First-principles data

Calculations on Sr6Te2S3Se (C2) with r²SCAN yield a ⟨ε_∞⟩ of 4.745 and a polarization-averaged long-wavelength refractive index of 2.178.
Calculations on NaIrSe2 (P-3m1) with PBEsol (remark: doubtful) yield a ⟨ε_∞⟩ of 12.56, a lattice thermal conductivity (κ_xx + κ_yy + κ_zz)/3 at 300 K of 9.126 W/m-K, a lattice thermal conductivity perpendicular to the c axis at 300 K of 12.96 W/m-K, a c-axis lattice thermal conductivity at 300 K of 1.466 W/m-K, a Tr(κ_L)/3 at 300 K with zero isotopic mass variance of 9.264 W/m-K and a polarization-averaged long-wavelength refractive index of 3.544.
Calculations on ZnCd3STe3 (Cm) with PBEsol (remark: doubtful) yield a ⟨ε_∞⟩ of 8.601 and a polarization-averaged long-wavelength refractive index of 2.933.
Calculations on trigonal cesium hexachlorozirconate (Cs2ZrCl6) (P-3m1, No. 164) with r²SCAN yield a ⟨ε_∞⟩ of 2.912, a polarization-averaged long-wavelength refractive index of 1.706 and a double refraction (n_e − n_o) of -0.026.
Calculations on Li4Ag4Se3S (Cm) with r²SCAN (remark: doubtful) yield a ⟨ε_∞⟩ of 6.016 and a polarization-averaged long-wavelength refractive index of 2.453.
With r²SCAN, we obtain for monoclinic ordered CsAcSe1.5S0.5 (Pm, No. 6) a ⟨ε_∞⟩ of 4.370 and a polarization-averaged long-wavelength refractive index of 2.091.
Calculations on tetragonal ordered AlAs0.25Sb0.75 (P-4m2, No. 115) with PBEsol (remark: doubtful) yield a ⟨ε_∞⟩ of 11.83 and a polarization-averaged long-wavelength refractive index of 3.440.
Calculations on monoclinic TlIn4Br3I2 (C2/m, No. 12) with PBEsol (remark: doubtful) yield a ⟨ε_∞⟩ of 7.155 and a polarization-averaged long-wavelength refractive index of 2.675.